| Formula | Case | Method | Remark | N_contacts/A for N(film)–Sr(electrode) [per nm²] | min. contact length (film N to electrode Sr) [angstrom] | Average N(film)–Sr(electrode) contact distance [angstrom] | N_contacts/A for Al(film)–Sr(electrode) [per nm²] | min. contact length (film Al to electrode Sr) [angstrom] | Average Al(film)–Sr(electrode) contact distance [angstrom] |
|---|---|---|---|---|---|---|---|---|---|
| wurtzite-phase AlN(0001) capacitor with SrO-terminated SrRuO₃(001) top and bottom electrodes shorted together | 8 cation planes thick, cubic perovskite SrRuO3 strained to fit the film, abrupt single-domain model, at the interface that the polarization points away from | r²SCAN+rVV10 | not checked against measurements; an electrode reconstructed | 16.0 | 2.66 | 2.81 | 17.3 | 2.96 | 3.31 |